First-principles data

Formula  System  Functional  Remark  Result
non-crystalline In–Ga–Zn oxide with [In]:[Ga]:[Zn] = 4:2:3  In atom (bonded to 6 O; 3.34 Å from the defect) at interstitial H (charge +1; as a hydroxyl; nearest metals Zn at 2.5 Å, In at 2.6 Å, Ga at 2.6 Å, In at 3.3 Å and Ga at 3.4 Å)  HSE06 on r2SCAN geometries  such values missed their lab check, which had only other elements; a learned potential made the glass; includes a lasting rearrangement of the glass  C_Q(¹¹⁵In) -217 MHz
amorphous InGaZnO₄  In atom (bonded to 5 O; 3.46 Å from the defect) at interstitial H (charge +1; as a hydroxyl; nearest metals Ga at 2.4 Å, Zn at 2.5 Å, In at 2.7 Å, Ga at 2.8 Å and In at 3.1 Å)  LAK on r2SCAN geometries  such values missed their lab check, which had only other elements; a learned potential made the glass  C_Q(¹¹⁵In) 284 MHz
non-crystalline In–Ga–Zn oxide with [In]:[Ga]:[Zn] = 10:1:1  In atom (bonded to 5 O; 3.53 Å from the defect) at an O vacancy (charge 0; the missing O was bonded to 3 In; nearest metals In at 1.5 Å, In at 1.9 Å, In at 2.6 Å, In at 3.0 Å and In at 3.5 Å)  r2SCAN meta-GGA  such values missed their lab check, which had only other elements; a learned potential made the glass  C_Q(¹¹⁵In) -268 MHz; quadrupole asymmetry parameter η 0.25
amorphous In-Ga-Zn oxide (In:Ga:Zn = 5:1:3)  In atom (bonded to 6 O; 2.16 Å from the defect) at an O vacancy (charge +2; the missing O was bonded to 4 In; nearest metals In at 2.2 Å, In at 2.4 Å, In at 2.4 Å, In at 2.4 Å and Zn at 3.6 Å)  r2SCAN meta-GGA  such values missed their lab check, which had only other elements; a learned potential made the glass  C_Q(¹¹⁵In) 181 MHz; quadrupole asymmetry parameter η 0.47